At the TM level, a Si substitutional on Ga (Si_Ga) in V6CrGa (Pm-3) (1 of 4 replaced) shows a DOS within ~0.4 eV of EF of 1.052 states/eV per atom. According to HISS, a neutral Ag vacancy defect (VAg) (site 6 of 7) in Ag14GaSn (Amm2) (32-atom supercell) has a DOS within ~0.4 eV of EF of 0.234 states/eV per atom. At the r2SCAN+rVV10 level, a neutral vanadium antisite on the Ge site (next to 5 Ge, 3 Mo and 2 V) in V2MoGe6 (C222) (36-atom supercell) shows a DOS within ~0.4 eV of EF of 0.474 states/eV per atom. At the HSE level, S substituting for Se in Ni3In2Se2 (R-3m) (1 in 8) shows a DOS within ~0.4 eV of EF of 0.304 states/eV per atom.